An O atom (bonded to 2 Si at 1.63 to 1.64 Å with an angle of 125°; 2.8 Å from the defect's centre; 0.6 Å into the amorphous SiO2 from the interface) at a C dangling bond (backed by three Si) with added F (charge 0; 0.2 Å into the 4H-SiC from the interface) in a stack of SiO2/4H-SiC(11-20) was studied in HSE06 (remark: one small model of the interface), where its ground-state IAO charge of O equals -0.88 e.

Within ωB97X-D3(BJ), the addition reaction RuO4 + H2O → RuO3(OH)2 in the gas phase is found to have a Hirshfeld charge q_Ru in reactant 1 of 1.07 e, a bond distance d(H–O) (reactant 2, reacting bond) of 0.96 angstrom and a H-O Mayer BO (reacting bond, reactant 2) of 1.00.

the HfCl3 + Br⁻ channel of DEA to gaseous HfCl3Br was studied in B2GP-PLYP-D3(BJ)//ωB97X-D3(BJ) (remark: not checked against measurements), where its thermochemical threshold at 0 K equals 1.37 eV.

gaseous CH3NHCHCH2 (10 Pa in 100 Pa of N2) was studied in unimolecular rate theory on CCSD(T)//PBE0-D3(BJ) (remark: the same calculation in ωB97M-V missed its lab check on main-group rates; faster routes may be missing), where its log10 of an upper bound on the total one-step unimolecular decomposition rate in s⁻¹ at 100 °C equals -22.7, its log10 of an upper bound on the total one-step unimolecular decomposition rate in s⁻¹ at 200 °C equals -14.1, its log10 of an upper bound on the total one-step unimolecular decomposition rate in s⁻¹ at 300 °C equals -8.5, its log10 of an upper bound on the total one-step unimolecular decomposition rate in s⁻¹ at 400 °C equals -4.6 and its temperature for an upper-limit total one-step unimolecular decomposition rate of 0.01 s⁻¹ equals 495 °C.

Nickel diffusion via vacancies in rhodium (space group Fm-3m, cubic) (on Rh's site, paired with a vacancy of Rh) was studied in PBEsol on r2SCAN geometries (remark: the same calculation in r2SCAN missed its lab check on differences between solutes), where its activation energy of diffusion with equilibrium vacancies equals 3.92 eV and its diffusion activation energy at constant vacancy concentration equals 1.75 eV.

Within HSE06 ΔSCF on r2SCAN geometries, a Ga atom (neighbours O at 1.85, 1.89, 1.89 and 2.02 Å; H at 1.76 Å; nearest metal In at 2.91 Å; 1.76 Å from the defect) at interstitial H (charge -1; as H on metal; nearest metals Ga at 1.8 Å, In at 2.0 Å, In at 2.7 Å, In at 3.1 Å and In at 3.4 Å) in amorphous ternary oxide containing indium and gallium in a mole ratio of 1 to 1 (remark: not checked against measurements; a learned potential made the glass; usually not the lowest form at this charge; includes a lasting rearrangement of the glass; without the cell's charged background, about 0.2 eV higher per unit of positive charge) is found to have a XPS chemical shift ΔEb of the Ga 2p level relative to its mean in the defect-free film of -0.42 eV.

zirconium tritelluride (space group P2_1/m, monoclinic) (r2SCAN structure, axes b < a < c) was studied in PBEsol + Boltzmann transport with a constant mean free path (remark: the same calculation in r2SCAN missed its lab check; without dispersion, so weakly bound layers or chains may lie too far apart; so anisotropic that a polycrystal's value can lie far from the mean; numerically unsure, as it hardly conducts in one direction), where its apparent Hall density at T = 295 K based on the magnitude of the average RH equals 0.491 ×10²² cm⁻³.

Within r2SCAN+rVV10, the reaction O-Hf(NEtMe)3* + H2O → O-Hf(NEtMe)2(OH)* + HNEtMe (co-reactant's ligand exchange; following O-H* + Hf(NEtMe)4 → O-Hf(NEtMe)3* + HNEtMe; the grafted Hf is bonded to one O and one OH of the surface) on hydroxylated (0001) surface of hexagonal La2O3 with 10.0 OH groups per nm² (1.20 nm² cell) (remark: this method missed its lab check on barriers; the barrier may be largely the molecule's release from another site) is found to have a transition-state energy relative to the adsorbed state of 0.28 eV, an energy of the transition state above the separated reactants of -0.58 eV, an Ea,rev (from adsorbed products) of 0.67 eV and an Ea,overall incl. desorption (largest energy increase from any state to a later one) of 0.63 eV.

Within HSE06-D3//r2SCAN+rVV10, SiF2 on Si(100)-(2×1) where every dimer carries one OH on one atom and one H on the other, the OH always on the same side of the row (coverage 0.85 per nm², reacted: SiOHF2 (with OH from the surface, on Si)) (remark: not checked against measurements; other products may be lower) is found to have a reactive adsorption energy relative to the gas-phase molecule (negative = exothermic) of -2.66 eV.

an isolated neutral Ne–Fe atom pair (lowest electronic state found, the interaction energy over the bare nuclei's repulsion) was studied in scalar-relativistic r2SCAN (remark: not checked against measurements), where its screening function at an interatomic distance of 0.45 Å equals 0.0865, its screening function at an interatomic distance of 0.5 Å equals 0.0687, its screening function at an interatomic distance of 0.6 Å equals 0.0453, its screening function at an interatomic distance of 0.7 Å equals 0.0317, its screening function at an interatomic distance of 0.8 Å equals 0.0230 and its screening function at an interatomic distance of 0.9 Å equals 0.0166.

gaseous SiCl3N(C(CH3)(NCH(CH3)2))(CH(CH3)2) (10 Pa in 100 Pa of N2) was studied in unimolecular rate theory on CCSD(T)//PBE0-D3(BJ) (remark: the same calculation in ωB97M-V missed its lab check on main-group rates; faster routes may be missing), where its log10(k_tot/s⁻¹) for one-step unimolecular decomposition at 100 °C equals -19.5, its log10(k_tot/s⁻¹) for one-step unimolecular decomposition at 200 °C equals -12.6, its log10(k_tot/s⁻¹) for one-step unimolecular decomposition at 300 °C equals -8.0, its log10(k_tot/s⁻¹) for one-step unimolecular decomposition at 400 °C equals -4.6 and its onset temperature of one-step unimolecular decomposition, criterion k_tot = 0.01 s⁻¹ equals 490 °C.

A surface Ta atom (bonded to 5 O; 3.6 Å below the surface's top heavy atom; one of 4 alike) of a-Ta2O5 with OH coverage of 4.7 nm⁻² was studied in HSE06 ΔSCF on r2SCAN+rVV10 geometries (remark: its lab check passed, but had no case like this; one small patch, and a learned potential made the glass; the surface is metastable, as it has a lower form; less sure for a transition metal in a compound), where its EB(Ta 4f7/2) − EB(substrate Ta 4f7/2) equals -0.17 eV.